Relaxed structures from a DFT study of Al substituting for Si at the (111) twin boundary in MnP-type NiSi

They can include metastable forms and reference structures, such as a clean host or a free molecule. Learned potentials proposed many of the starting structures, and made any amorphous part.

A periodic cell (AlNi120Si119), relaxed in r2SCAN with the first 42 atoms held:
240
Lattice="10.3848 6.2326 0 -7.9396 6.2326 0 0 0 25.4229" pbc="T T T"
Ni 0.103 1.314 0
Ni -0.793 5.013 0
Ni 5.316 5.013 0
Ni -1.729 7.547 0
Ni 4.38 7.547 0
Ni 3.484 11.246 0
Si -4.029 7.242 1.133
Si 2.079 7.241 1.133
Si 8.188 7.241 1.133
Ni 2.18 2.553 1.3
Si -0.035 3.245 1.3
Si -2.482 4.264 1.333
Si 3.626 4.264 1.333
Ni 0.349 8.785 1.3
Ni 6.457 8.785 1.3
Si -1.867 9.478 1.3
Si 4.241 9.478 1.3
Si 1.794 10.497 1.333
Ni -4.705 5.041 1.553
Ni 1.403 5.041 1.553
Ni 7.512 5.041 1.553
Si -6.441 6.582 1.653
Si -0.333 6.581 1.653
Si 5.776 6.581 1.653
Si -6.441 6.582 23.769
Si -0.333 6.581 23.769
Si 5.776 6.581 23.769
Ni -4.705 5.041 23.87
Ni 1.403 5.041 23.87
Ni 7.512 5.041 23.87
Ni 2.18 2.553 24.123
Si -0.035 3.245 24.123
Si -2.482 4.264 24.09
Si 3.626 4.264 24.09
Ni 0.349 8.785 24.123
Ni 6.457 8.785 24.123
Si -1.867 9.478 24.123
Si 4.241 9.478 24.123
Si 1.794 10.497 24.09
Si -4.029 7.242 24.29
Si 2.079 7.241 24.29
Si 8.188 7.241 24.29
Ni -2.555 6.246 2.487
Ni 3.554 6.247 2.485
Ni 9.662 6.246 2.486
Ni -1.695 2.526 2.756
Ni -3.527 8.758 2.756
Ni 2.581 8.757 2.758
Si 2.137 2.173 3.501
Si 0.311 8.404 3.506
Si 6.414 8.405 3.501
Ni 0.426 3.694 3.675
Ni -1.402 9.924 3.669
Ni 4.701 9.922 3.675
Si -4.289 5.472 3.808
Si 1.819 5.479 3.81
Si 7.928 5.477 3.809
Si -1.824 4.496 3.888
Si 4.285 4.498 3.885
Si 2.451 10.729 3.887
Ni -6.52 6.239 4
Ni -0.412 6.24 4.005
Ni 5.696 6.241 4
Si -0.3 1.535 4.247
Si -2.133 7.766 4.245
Si 3.971 7.763 4.251
Ni -4.388 7.471 4.983
Ni 1.717 7.471 4.998
Ni 7.83 7.478 4.985
Ni -3.539 3.731 5.24
Ni 2.566 3.737 5.235
Ni 0.736 9.969 5.244
Si 0.315 3.429 5.965
Si -1.52 9.658 5.956
Si 4.591 9.655 5.962
Ni -1.395 4.954 6.176
Ni 4.712 4.961 6.168
Ni 2.885 11.188 6.168
Si -6.106 6.722 6.317
Si 0.001 6.715 6.33
Si 6.111 6.724 6.314
Si -3.654 5.721 6.388
Si 2.456 5.719 6.406
Si 8.572 5.732 6.384
Ni -0.42 1.26 6.534
Ni -2.256 7.485 6.53
Ni 3.85 7.486 6.54
Si 3.977 2.789 6.724
Si -2.137 2.783 6.753
Si 2.141 9.019 6.751
Ni 1.718 2.477 7.47
Ni -0.119 8.71 7.476
Ni 5.99 8.708 7.476
Ni -5.372 4.971 7.72
Ni 0.749 4.964 7.741
Ni 6.859 4.98 7.7
Si -1.521 4.675 8.46
Si 4.597 4.664 8.457
Si 2.764 10.914 8.455
Ni -3.246 6.197 8.701
Ni 2.869 6.187 8.729
Ni 8.98 6.213 8.704
Si 0 1.727 8.818
Si -1.834 7.934 8.822
Si 4.277 7.936 8.826
Si -5.474 6.967 8.914
Si 0.641 6.964 8.91
Si 6.743 6.96 8.909
Ni -2.256 2.517 9.041
Ni 3.872 2.497 8.979
Ni 2.036 8.748 9.034
Si -3.962 4.043 9.213
Si 2.163 4.007 9.248
Si 0.35 10.287 9.194
Ni 6.07 3.697 9.865
Ni 4.152 9.916 9.948
Ni -0.143 3.689 9.958
Ni -7.225 6.2 10.215
Ni -1.11 6.197 10.215
Ni 5 6.183 10.226
Si -3.345 5.902 11.063
Si 2.786 5.851 11.099
Si 8.878 5.877 11.058
Ni -5.106 7.396 11.174
Ni 1.044 7.415 11.164
Ni 7.136 7.401 11.175
Si 0.631 1.947 11.372
Si -1.806 2.975 11.411
Al 4.324 3.081 11.365
Ni -4.018 3.669 11.415
Si -1.18 8.192 11.363
Si 4.921 8.18 11.38
Si 2.486 9.217 11.409
Ni 0.279 9.902 11.405
Ni 2.018 3.686 11.454
Si -5.751 5.204 11.573
Si 0.342 5.228 11.584
Si 6.46 5.173 11.574
Ni -1.05 1.214 12.716
Ni -1.943 4.912 12.705
Ni -2.854 7.445 12.729
Ni 3.225 7.465 12.721
Ni 2.339 11.154 12.709
Ni 4.191 5.005 12.82
Si -5.751 5.228 13.84
Si 0.359 5.224 13.848
Si 6.467 5.231 13.847
Si 0.649 1.981 14.036
Si -1.8 2.99 14.011
Si 4.316 2.994 14.002
Ni -4.019 3.684 14.011
Ni 2.101 3.689 14.024
Si -1.187 8.215 14.043
Si 4.919 8.207 14.045
Si 2.473 9.231 14.014
Ni 0.258 9.923 14.008
Ni -5.073 7.431 14.245
Ni 1.027 7.435 14.256
Ni 7.142 7.429 14.256
Si -3.34 5.885 14.366
Si 2.757 5.906 14.395
Si 8.879 5.887 14.369
Ni -7.221 6.228 15.194
Ni -1.119 6.228 15.194
Ni 4.995 6.227 15.203
Ni -0.14 3.711 15.471
Ni 5.975 3.713 15.479
Ni 4.138 9.945 15.471
Si -3.973 4.06 16.214
Si 2.133 4.064 16.224
Si 0.307 10.295 16.214
Ni -2.261 2.541 16.382
Ni 3.844 2.546 16.371
Ni 2.016 8.773 16.384
Si -5.483 6.991 16.511
Si 0.621 6.989 16.517
Si 6.733 6.988 16.518
Si -0.009 1.739 16.6
Si -1.847 7.972 16.604
Si 4.268 7.972 16.604
Ni -3.254 6.225 16.715
Ni 2.854 6.23 16.729
Ni 8.965 6.227 16.715
Si -1.531 4.703 16.959
Si 4.578 4.702 16.964
Si 2.748 10.935 16.96
Ni -5.383 4.992 17.702
Ni 0.723 4.992 17.708
Ni 6.836 4.99 17.705
Ni 1.709 2.495 17.956
Ni -0.125 8.729 17.952
Ni 5.987 8.729 17.955
Si -2.139 2.8 18.669
Si 3.967 2.799 18.664
Si 2.136 9.033 18.67
Ni -0.433 1.27 18.886
Ni -2.265 7.502 18.888
Ni 3.843 7.504 18.889
Si -3.659 5.736 19.028
Si 2.449 5.737 19.034
Si 8.558 5.737 19.029
Si -6.118 6.736 19.106
Si -0.011 6.739 19.108
Si 6.098 6.737 19.106
Ni -1.403 4.97 19.249
Ni 2.874 11.203 19.248
Ni 4.705 4.969 19.25
Si 0.304 3.44 19.466
Si -1.529 9.672 19.465
Si 4.582 9.674 19.465
Ni -3.544 3.745 20.18
Ni 2.564 3.744 20.181
Ni 0.731 9.978 20.179
Ni -4.394 7.484 20.43
Ni 1.713 7.484 20.433
Ni 7.822 7.484 20.431
Si -0.306 1.538 21.174
Si -2.138 7.772 21.175
Si 3.971 7.772 21.175
Ni -6.523 6.246 21.421
Ni -0.415 6.246 21.421
Ni 5.693 6.246 21.421
Si -1.826 4.5 21.534
Si 4.282 4.501 21.535
Si 2.45 10.733 21.533
Si -4.291 5.484 21.613
Si 1.816 5.484 21.615
Si 7.924 5.485 21.614
Ni 0.424 3.698 21.753
Ni -1.408 9.932 21.752
Ni 4.7 9.932 21.753
Si 2.135 2.179 21.92
Si 0.303 8.413 21.92
Si 6.412 8.413 21.92
Ni -1.698 2.528 22.666
Ni -3.53 8.762 22.666
Ni 2.578 8.762 22.667
Ni -2.555 6.248 22.936
Ni 3.554 6.248 22.937
Ni 9.662 6.248 22.936

A periodic cell (AlNi120Si119), relaxed in r2SCAN with the first 42 atoms held:
240
Lattice="10.3848 6.2326 0 -7.9396 6.2326 0 0 0 25.4229" pbc="T T T"
Ni 0.103 1.314 0
Ni -0.793 5.013 0
Ni 5.316 5.013 0
Ni -1.729 7.547 0
Ni 4.38 7.547 0
Ni 3.484 11.246 0
Si -4.029 7.242 1.133
Si 2.079 7.241 1.133
Si 8.188 7.241 1.133
Ni 2.18 2.553 1.3
Si -0.035 3.245 1.3
Si -2.482 4.264 1.333
Si 3.626 4.264 1.333
Ni 0.349 8.785 1.3
Ni 6.457 8.785 1.3
Si -1.867 9.478 1.3
Si 4.241 9.478 1.3
Si 1.794 10.497 1.333
Ni -4.705 5.041 1.553
Ni 1.403 5.041 1.553
Ni 7.512 5.041 1.553
Si -6.441 6.582 1.653
Si -0.333 6.581 1.653
Si 5.776 6.581 1.653
Si -6.441 6.582 23.769
Si -0.333 6.581 23.769
Si 5.776 6.581 23.769
Ni -4.705 5.041 23.87
Ni 1.403 5.041 23.87
Ni 7.512 5.041 23.87
Ni 2.18 2.553 24.123
Si -0.035 3.245 24.123
Si -2.482 4.264 24.09
Si 3.626 4.264 24.09
Ni 0.349 8.785 24.123
Ni 6.457 8.785 24.123
Si -1.867 9.478 24.123
Si 4.241 9.478 24.123
Si 1.794 10.497 24.09
Si -4.029 7.242 24.29
Si 2.079 7.241 24.29
Si 8.188 7.241 24.29
Ni -2.555 6.247 2.488
Ni 3.554 6.247 2.484
Ni 9.662 6.245 2.486
Ni -1.695 2.525 2.756
Ni -3.526 8.758 2.758
Ni 2.581 8.756 2.757
Si 2.138 2.172 3.5
Si 0.31 8.403 3.505
Si 6.417 8.403 3.502
Ni 0.428 3.694 3.668
Ni -1.401 9.923 3.672
Ni 4.705 9.922 3.671
Si -4.288 5.475 3.808
Si 1.821 5.48 3.813
Si 7.931 5.474 3.811
Si -1.822 4.497 3.886
Si 4.285 4.498 3.882
Si 2.454 10.726 3.885
Ni -6.52 6.236 3.994
Ni -0.411 6.24 4.002
Ni 5.7 6.239 3.998
Si -0.3 1.534 4.246
Si 3.974 7.762 4.249
Si -2.135 7.765 4.254
Ni -4.39 7.474 4.987
Ni 1.719 7.471 4.999
Ni 7.832 7.473 4.987
Ni -3.536 3.733 5.239
Ni 2.567 3.741 5.232
Ni 0.745 9.965 5.241
Si 0.309 3.431 5.955
Si -1.511 9.66 5.959
Si 4.592 9.656 5.958
Ni -1.405 4.956 6.172
Ni 4.72 4.963 6.158
Ni 2.879 11.181 6.17
Si -6.11 6.7 6.303
Si -0.004 6.717 6.319
Si 6.112 6.724 6.314
Si -3.654 5.724 6.394
Si 2.461 5.714 6.425
Si 8.567 5.724 6.395
Ni -0.428 1.258 6.529
Ni -2.262 7.496 6.544
Ni 3.857 7.486 6.535
Si 3.975 2.807 6.733
Si -2.136 2.782 6.751
Si 2.151 9.014 6.757
Ni 1.728 2.449 7.41
Ni -0.098 8.709 7.462
Ni 5.995 8.712 7.47
Ni -5.374 4.97 7.721
Ni 0.715 4.976 7.703
Ni 6.845 4.976 7.719
Si -1.515 4.677 8.461
Si 4.589 4.672 8.452
Si 2.758 10.924 8.462
Ni -3.226 6.195 8.702
Ni 2.884 6.219 8.719
Ni 8.989 6.228 8.708
Si 0.017 1.77 8.807
Si -1.779 7.932 8.826
Si 4.278 7.961 8.822
Si 0.662 6.948 8.912
Si -5.456 6.993 8.875
Si 6.745 6.969 8.902
Ni -2.258 2.519 9.033
Ni 3.966 2.462 8.975
Ni 2.027 8.763 9.046
Si -3.958 4.045 9.21
Si 0.323 10.288 9.202
Al 2.149 3.954 9.279
Ni 5.997 3.691 9.945
Ni -0.185 3.7 9.995
Ni 4.15 9.933 9.954
Ni -7.201 6.231 10.204
Ni -1.099 6.204 10.233
Ni 5.007 6.206 10.217
Si -3.331 5.881 11.051
Si 2.781 5.872 11.072
Si 8.897 5.886 11.051
Ni -5.063 7.435 11.131
Ni 1.045 7.426 11.176
Ni 7.143 7.413 11.165
Si 0.65 1.975 11.368
Si -1.818 2.971 11.427
Si 4.297 2.996 11.369
Ni -4.024 3.678 11.417
Si -1.175 8.198 11.379
Si 4.923 8.19 11.374
Si 2.489 9.219 11.413
Ni 0.274 9.912 11.405
Ni 2.085 3.678 11.584
Si -5.746 5.232 11.57
Si 0.38 5.226 11.58
Si 6.478 5.21 11.572
Ni -1.034 1.211 12.716
Ni -1.934 4.917 12.713
Ni 4.182 4.916 12.726
Ni 3.24 7.447 12.716
Ni -2.874 7.455 12.7
Ni 2.344 11.149 12.715
Si -5.738 5.223 13.838
Si 6.474 5.219 13.84
Si 0.38 5.204 13.851
Si 0.658 1.977 14.036
Si -1.789 2.983 14.017
Si 4.319 2.981 14.001
Ni -4.006 3.679 14.013
Si -1.184 8.193 14.041
Si 4.93 8.202 14.042
Si 2.481 9.215 14.012
Ni 0.264 9.905 14.009
Ni 2.115 3.671 14.09
Ni -5.066 7.421 14.265
Ni 1.039 7.418 14.257
Ni 7.149 7.42 14.261
Si -3.326 5.885 14.36
Si 2.78 5.884 14.379
Si 8.884 5.876 14.366
Ni -7.217 6.22 15.19
Ni -1.104 6.212 15.197
Ni 5.002 6.217 15.197
Ni -0.135 3.702 15.483
Ni 5.977 3.701 15.468
Ni 4.143 9.939 15.466
Si -3.97 4.056 16.214
Si 0.31 10.286 16.212
Si 2.14 4.066 16.261
Ni -2.257 2.537 16.382
Ni 3.845 2.542 16.375
Ni 2.02 8.767 16.382
Si -5.484 6.984 16.519
Si 0.628 6.982 16.519
Si 6.737 6.983 16.52
Si -0.005 1.729 16.603
Si -1.842 7.963 16.598
Si 4.274 7.969 16.6
Ni -3.253 6.222 16.71
Ni 2.862 6.229 16.728
Ni 8.967 6.219 16.713
Si -1.53 4.698 16.964
Si 4.587 4.698 16.961
Si 2.751 10.929 16.957
Ni -5.38 4.984 17.703
Ni 0.722 4.99 17.721
Ni 6.839 4.984 17.703
Ni -0.124 8.724 17.95
Ni 1.708 2.487 17.967
Ni 5.991 8.723 17.954
Si -2.138 2.797 18.67
Si 3.969 2.798 18.665
Si 2.137 9.027 18.668
Ni -0.432 1.265 18.889
Ni -2.264 7.5 18.885
Ni 3.847 7.501 18.888
Si -3.656 5.733 19.026
Si 2.453 5.737 19.037
Si 8.56 5.733 19.028
Si -6.117 6.728 19.109
Si -0.01 6.739 19.112
Si 6.102 6.732 19.107
Ni 2.875 11.197 19.248
Ni -1.402 4.968 19.252
Ni 4.708 4.966 19.25
Si 0.302 3.435 19.473
Si -1.526 9.668 19.463
Si 4.584 9.668 19.465
Ni -3.543 3.743 20.18
Ni 2.566 3.743 20.182
Ni 0.733 9.974 20.179
Ni -4.394 7.481 20.429
Ni 1.716 7.483 20.436
Ni 7.824 7.48 20.432
Si -0.305 1.536 21.177
Si -2.138 7.77 21.174
Si 3.972 7.771 21.175
Ni -6.522 6.243 21.422
Ni -0.415 6.244 21.423
Ni 5.695 6.244 21.421
Si -1.825 4.499 21.536
Si 4.282 4.5 21.535
Si 2.451 10.731 21.533
Si -4.291 5.483 21.613
Si 1.817 5.482 21.616
Si 7.925 5.481 21.614
Ni 0.425 3.696 21.756
Ni -1.408 9.93 21.75
Ni 4.702 9.93 21.753
Si 2.137 2.177 21.92
Si 0.304 8.412 21.921
Si 6.414 8.411 21.92
Ni -1.698 2.527 22.667
Ni -3.53 8.761 22.665
Ni 2.579 8.761 22.667
Ni -2.555 6.248 22.936
Ni 3.554 6.248 22.937
Ni 9.661 6.247 22.936

A periodic cell (AlNi120Si119), relaxed in r2SCAN with the first 42 atoms held:
240
Lattice="10.3848 6.2326 0 -7.9396 6.2326 0 0 0 25.4229" pbc="T T T"
Ni 0.103 1.314 0
Ni -0.793 5.013 0
Ni 5.316 5.013 0
Ni -1.729 7.547 0
Ni 4.38 7.547 0
Ni 3.484 11.246 0
Si -4.029 7.242 1.133
Si 2.079 7.241 1.133
Si 8.188 7.241 1.133
Ni 2.18 2.553 1.3
Si -0.035 3.245 1.3
Si -2.482 4.264 1.333
Si 3.626 4.264 1.333
Ni 0.349 8.785 1.3
Ni 6.457 8.785 1.3
Si -1.867 9.478 1.3
Si 4.241 9.478 1.3
Si 1.794 10.497 1.333
Ni -4.705 5.041 1.553
Ni 1.403 5.041 1.553
Ni 7.512 5.041 1.553
Si -6.441 6.582 1.653
Si -0.333 6.581 1.653
Si 5.776 6.581 1.653
Si -6.441 6.582 23.769
Si -0.333 6.581 23.769
Si 5.776 6.581 23.769
Ni -4.705 5.041 23.87
Ni 1.403 5.041 23.87
Ni 7.512 5.041 23.87
Ni 2.18 2.553 24.123
Si -0.035 3.245 24.123
Si -2.482 4.264 24.09
Si 3.626 4.264 24.09
Ni 0.349 8.785 24.123
Ni 6.457 8.785 24.123
Si -1.867 9.478 24.123
Si 4.241 9.478 24.123
Si 1.794 10.497 24.09
Si -4.029 7.242 24.29
Si 2.079 7.241 24.29
Si 8.188 7.241 24.29
Ni -2.553 6.248 2.486
Ni 3.557 6.249 2.483
Ni 9.663 6.248 2.485
Ni -1.695 2.527 2.756
Ni -3.525 8.76 2.758
Ni 2.583 8.759 2.756
Si 2.142 2.175 3.503
Si 0.309 8.409 3.502
Si 6.419 8.411 3.504
Ni 0.431 3.696 3.666
Ni -1.402 9.928 3.673
Ni 4.706 9.93 3.673
Si -4.285 5.482 3.812
Si 1.824 5.48 3.807
Si 7.93 5.481 3.809
Si -1.82 4.5 3.886
Si 4.289 4.501 3.884
Si 2.455 10.732 3.882
Ni -6.516 6.242 3.998
Ni -0.409 6.244 4
Ni 5.7 6.245 4.001
Si -0.299 1.537 4.246
Si 3.979 7.77 4.245
Si -2.131 7.769 4.25
Ni -4.385 7.481 4.993
Ni 1.724 7.479 4.986
Ni 7.833 7.481 4.988
Ni -3.534 3.743 5.243
Ni 2.577 3.742 5.235
Ni 0.742 9.973 5.24
Si 0.313 3.437 5.95
Si -1.513 9.666 5.96
Si 4.598 9.664 5.96
Ni -1.393 4.967 6.171
Ni 4.721 4.966 6.169
Ni 2.889 11.191 6.162
Si -6.107 6.727 6.311
Si 0.003 6.732 6.315
Si 6.116 6.731 6.318
Si -3.647 5.734 6.402
Si 2.463 5.731 6.388
Si 8.575 5.733 6.391
Ni -0.42 1.268 6.535
Ni -2.251 7.498 6.539
Ni 3.859 7.495 6.531
Si -2.126 2.797 6.749
Si 2.149 9.019 6.746
Si 3.985 2.801 6.751
Ni 1.729 2.495 7.445
Ni -0.107 8.72 7.471
Ni 6.003 8.723 7.471
Ni -5.368 4.985 7.728
Ni 0.742 4.984 7.71
Ni 6.857 4.982 7.718
Si 2.761 10.897 8.44
Si -1.517 4.702 8.46
Si 4.601 4.693 8.459
Ni -3.237 6.224 8.723
Ni 2.878 6.217 8.699
Ni 8.99 6.216 8.703
Si 0.022 1.731 8.823
Si -1.817 7.962 8.828
Si 4.29 7.955 8.819
Si -5.466 7.004 8.883
Si 0.647 6.974 8.905
Si 6.761 6.981 8.899
Ni -2.235 2.533 9.031
Ni 3.872 2.547 9.037
Ni 2.036 8.757 9.036
Si -3.95 4.048 9.215
Si 2.139 4.044 9.203
Si 0.332 10.288 9.21
Ni -0.125 3.714 9.928
Ni 6.007 3.707 9.947
Ni 4.166 9.921 9.95
Ni -7.172 6.16 10.14
Ni -1.079 6.216 10.23
Ni 5.025 6.21 10.219
Si 2.804 5.904 11.044
Si -3.286 5.853 11.066
Si 8.937 5.913 11.058
Ni -4.97 7.404 11.103
Ni 1.056 7.419 11.171
Ni 7.16 7.422 11.155
Al 0.687 1.92 11.448
Si -1.771 2.982 11.417
Si 4.361 2.984 11.406
Ni -3.994 3.67 11.421
Ni 2.188 3.713 11.394
Si -1.155 8.202 11.385
Si 4.939 8.193 11.378
Si 2.5 9.223 11.408
Ni 0.293 9.921 11.413
Si -5.722 5.245 11.56
Si 0.399 5.182 11.568
Si 6.512 5.228 11.571
Ni -1.928 4.917 12.737
Ni 4.187 4.92 12.711
Ni -2.857 7.445 12.713
Ni 3.241 7.451 12.713
Ni 2.344 11.155 12.725
Ni -1.124 1.206 12.775
Si -5.763 5.211 13.832
Si 0.35 5.21 13.839
Si 6.462 5.212 13.84
Si -1.822 2.987 14.027
Si 4.298 2.981 14.001
Ni -4.028 3.678 14.018
Ni 2.07 3.654 13.991
Si 4.916 8.199 14.05
Si 2.472 9.213 14.01
Ni 0.256 9.898 14.018
Si 0.598 1.954 14.088
Si -1.185 8.19 14.053
Ni -5.092 7.419 14.235
Ni 1.036 7.411 14.26
Ni 7.121 7.411 14.283
Si -3.352 5.884 14.366
Si 2.765 5.863 14.351
Si 8.865 5.861 14.39
Ni -7.228 6.198 15.209
Ni -1.121 6.207 15.198
Ni 4.985 6.209 15.194
Ni -0.15 3.701 15.483
Ni 5.96 3.695 15.467
Ni 4.132 9.933 15.472
Si 2.124 4.045 16.2
Si -3.98 4.05 16.219
Si 0.293 10.279 16.22
Ni -2.273 2.529 16.396
Ni 3.838 2.529 16.373
Ni 2.007 8.761 16.38
Si -5.488 6.977 16.508
Si 0.615 6.975 16.517
Si 6.721 6.972 16.529
Si -0.021 1.722 16.608
Si -1.85 7.958 16.602
Si 4.256 7.959 16.601
Ni -3.26 6.215 16.715
Ni 2.847 6.211 16.703
Ni 8.953 6.21 16.729
Si -1.54 4.691 16.969
Si 4.569 4.689 16.957
Si 2.738 10.916 16.967
Ni -5.39 4.982 17.703
Ni 0.721 4.978 17.7
Ni 6.825 4.976 17.709
Ni 1.702 2.484 17.95
Ni -0.13 8.714 17.956
Ni 5.976 8.716 17.956
Si -2.148 2.792 18.677
Si 3.961 2.788 18.663
Si 2.129 9.022 18.67
Ni -0.44 1.26 18.89
Ni -2.27 7.493 18.887
Ni 3.837 7.494 18.886
Si -3.665 5.727 19.028
Si 2.445 5.727 19.022
Si 8.55 5.726 19.035
Si -6.123 6.729 19.106
Si -0.013 6.725 19.106
Si 6.091 6.726 19.11
Ni 4.698 4.959 19.246
Ni -1.407 4.961 19.253
Ni 2.868 11.194 19.25
Si 0.301 3.431 19.464
Si -1.533 9.662 19.468
Si 4.575 9.665 19.466
Ni -3.551 3.738 20.184
Ni 2.56 3.737 20.177
Ni 0.728 9.968 20.183
Ni -4.399 7.477 20.43
Ni 1.71 7.474 20.431
Ni 7.816 7.476 20.434
Si -0.31 1.534 21.175
Si -2.141 7.766 21.174
Si 3.967 7.766 21.174
Ni -6.526 6.242 21.422
Ni -0.417 6.241 21.421
Ni 5.69 6.24 21.423
Si -1.83 4.497 21.536
Si 4.279 4.495 21.532
Si 2.447 10.729 21.534
Si -4.295 5.48 21.615
Si 1.815 5.478 21.613
Si 7.922 5.478 21.615
Ni 0.422 3.694 21.751
Ni -1.41 9.925 21.754
Ni 4.697 9.926 21.752
Si 2.134 2.176 21.92
Si 0.302 8.406 21.921
Si 6.408 8.408 21.922
Ni -1.7 2.526 22.667
Ni -3.531 8.759 22.666
Ni 2.577 8.759 22.666
Ni -2.556 6.246 22.936
Ni 3.551 6.245 22.935
Ni 9.66 6.246 22.935
